First-principles data

With DFT-LDA, we obtain for tetragonal GaLiS4Zn2 in I-42m, No. 121 (at a pressure of 15 GPa) a volume of 16.1 A^3/atom. With DFT (PBEsol), we obtain for tetragonal AgAu3Sc2 in P4mm, No. 99 a volume of 17.9 A^3/atom. Calculations on orthorhombic CdSe2Te2Zn3 in Amm2, No. 38 with hybrid DFT (HSE06) yield a volume of 27.5 A^3/atom. With DFT (r2SCAN), we obtain for cubic Ba2O6SnZr in Fm-3m, No. 225 (at a pressure of 3 GPa) a volume of 14.2 A^3/atom. Calculations on tetragonal C4MoV4 in I4/m, No. 87 with DFT (PBEsol) yield a volume of 9.8 A^3/atom. With DFT-LDA, we obtain for orthorhombic AlMo2Rh in Cmmm, No. 65 a volume of 14.3 A^3/atom. With r²SCAN+rVV10, we obtain for monoclinic SSeTa in P2/m, No. 10 a volume of 21.1 A^3/atom. With DFT (r2SCAN), we obtain for Sc3In3GaN7 in R3m (+1% biaxial strain in the (0001) plane) a volume of 11.8 A^3/atom. Calculations on TaRuIrRh in Pmmm with SCAN+rVV10 yield a volume of 14.2 A^3/atom. With PET-OMAD-S (machine-learned potential), we obtain for monoclinic H4KN2Na in Pm, No. 6 a volume of 11.8 A^3/atom. With r²SCAN+rVV10, we obtain for triclinic selenium monosulfide (SeS) in P1, No. 1 (ε_biax = +1.5% in the (010) plane) (remark: doubtful: it relaxed to a cell whose proportions differ from the given one's by over 8%) a volume of 25.8 A^3/atom. Calculations on tetragonal CdFe2Ti8Zn in I4/mmm, No. 139 with MS-PBEl yield a volume of 15.7 A^3/atom.